Computed values

According to DFT-LDA, the (001) surface of TaSn in P213 (13.5 Å film) has a density of states within about 0.2 eV of the Fermi energy of 0.514 states/eV per atom.
At the DFT (PBEsol) level, a neutral titanium interstitial (Ti_{i}) in LaTi2Ir2 in I4/mmm, tetragonal (25-atom supercell) shows a density of states within about 0.4 eV of the Fermi energy of 0.816 states/eV per atom.
At the GW (G0W0@PBEsol) level, the (010) MgBe2S3 surface in Cc, monoclinic (10.9 Å thick film) shows a calculated VBM–CBM gap of 5.04 eV.
At the r2SCAN+SOC level, AgPd5Al9 in R3, rhombohedral (remark: doubtful: it includes the strain energy of another functional's geometry) shows a mixing enthalpy with respect to P-3m1 Ag2Al3 and P-3m1 Pd2Al3 of -19.05 meV/atom.